First-principles data

Q: What does optB88-vdW give for a substitutional Te impurity at the Sb site (site 3 of 3) in Ga6PAs2Sb3 [No. 1] (1-in-6 replacement)?
A: The calculated gap between the highest occupied and lowest unoccupied levels is 0.000 eV.

Task: estimate the GGA-PBEsol result for a neutral In vacancy defect (site 1 of 3) in In5GaN6 [No. 146] (simulation box of 24 atoms).
Answer: calculated gap between the highest occupied and lowest unoccupied levels 0.065 eV

Task: estimate the LDA result for a neutral P antisite on the Ta site (site 1 of 3) in Ta3Nb3AsP5 [No. 8] (simulation box of 36 atoms).
Answer: calculated gap between the highest occupied and lowest unoccupied levels 0.000 eV

Q: What does DD-RSH-CAM give for V substituting for Sn in Cd2SnSe4 [I-4] (1 in 5)?
A: The calculated gap between the highest occupied and lowest unoccupied levels is 2.325 eV, the total magnetic moment per cell is 1 μB and the largest atomic spin magnetic moment is 1.403 μB.